When Ca2TaWO6 (P21/c) (at 600 K) is calculated with r2SCAN+U, the median free path (heat carriers) is 15 nm, the median speed (heat carriers) is 3.1 km/s and the median lifetime (heat carriers) is 4.4 ps. When As1 Sb1 Sn1 Sr2 (P21/m, #11) (absolute temperature 300 K) is calculated with r2SCAN+rVV10, the cubic forces at classical thermal displacements percent of harmonic is 20, the four phonon percent of heat carrying phonons scattering is 6 and the tunnelling percent of conductivity is 6.